DFT results

PBEsol on HSE06 geometries run on beta-silicon nitride, Ti(Si)–V(N) pair, charge -3, spin 1, on the N site with 3 Si at a mean 1.74 Å, about Cs symmetry, nucleus: Si with 4 N at 1.71 to 1.75 Å, 5.14 Å from the atom with the most spin, mean of 2 alike (remark: the ground state is unsure; the isotropic part lacks core polarization) finished: isotropic part of the ²⁹Si hyperfine tensor = -9.41 MHz, ²⁹Si dipolar hyperfine coupling T (A∥ = a_iso + 2T) = -0.32 MHz
PBEsol ΔSCF on r2SCAN geometries run on TiN(001)/a-HfO₂/TiN(001) stack, Ti atom (bonded to 1 O at 1.89 Å and 5 N at 2.05 to 2.16 Å; bonded to the added O; in the electrode's outer plane) at interstitial O (1.7 Å into the amorphous HfO2 from the electrode's outer plane) in a stack (remark: atoms' shifts narrowly missed their lab check; one small model of the interface; the stack has a lower, rebuilt form; includes a wider rearrangement of the stack; atoms move off their sites) finished: Ti 2p core-level shift (CLS) referenced to the same atom in the defect-free cell = 0.10 eV, Ti 2p ΔBE, initial-state part (with defect minus without, same atom) = -0.04 eV, ΔE_B^final(Ti 2p), screening term only, vs. the same atom without the defect = 0.14 eV
r2SCAN with HSE06 band edges run on rutile tin dioxide (P4₂/mnm), Hᵢ, μ_i = μ_i(pure element) for every species (remark: not checked against measurements) finished: defect formation enthalpy with the Fermi energy at midgap = -1.21 eV, most stable charge state with the Fermi level at midgap = 1 e
r²SCAN run on diamond cubic Si (Fd-3m), interstitial F next to interstitial F, charge 0, C2h symmetry, local vibrational mode: the highest of 2 found about its light atoms (remark: further local modes may be missing) finished: harmonic vibrational frequency = 607 cm⁻¹, harmonic frequency calculated in the 64-atom host supercell with one k-point = 574 cm⁻¹